Calculated properties

| Crystal | Space group | System | Functional | Remark | Result |
|---|---|---|---|---|---|
| Pb2ZrTiO6 | R3m | interstitial Au | DD-RSH-CAM | - | Au–O nearest-neighbour bond length for charge +5 1.97 angstrom; Au–O nearest-neighbour bond length for charge +3 1.99 angstrom; Au–O nearest-neighbour bond length for charge +1 2.09 angstrom; Au–O nearest-neighbour bond length for charge -1 2.40 angstrom |
| C-type La₂O₃ | - | Auᵢ defect | DD-RSH-CAM | this charge state isn't settled | Au–O nearest-neighbour bond length for charge +5 2.00 angstrom; Au–O nearest-neighbour bond length for charge +4 2.00 angstrom; Au–O nearest-neighbour bond length for charge +3 2.01 angstrom; Au–O nearest-neighbour bond length for charge +1 1.98 angstrom; Au–O nearest-neighbour bond length for charge -2 2.52 angstrom; Au–O nearest-neighbour bond length for charge -3 2.52 angstrom |